Simulation summary

When interstitial O near the interface of amorphous HfO2 on amorphous InGa3Zn2O8 (0.7 Å into the amorphous HfO2 from interface 1, bonded to 2 O at charge +2, bonded to 2 Hf + 2 Zn at charge -2) is calculated with r2SCAN (remark: one site in one model; a metastable level in HSE06; the glass itself may hold the carrier; includes a wider rearrangement of the stack; not converged with the cell's size; the same calculation in HSE06 missed its lab check), the Et − Ev (0/-1), a-InGa3Zn2O8 is 1.22 eV.
When N replacing O near the interface of an amorphous Al2O3 layer on amorphous InGa3Zn2O8 (in the amorphous InGa3Zn2O8, 2.5 Å away from interface 1) is calculated with r2SCAN (remark: one site in one model; a metastable level in HSE06; the glass itself may hold the carrier; includes a wider rearrangement of the stack; an unsure charge correction; the same calculation in HSE06 missed its lab check), the Et − Ev (+4/+3), a-InGa3Zn2O8 is 1.14 eV, the Et − Ev (+3/+2), a-InGa3Zn2O8 is 1.11 eV and the Et − Ev (+2/+1), a-InGa3Zn2O8 is 1.59 eV.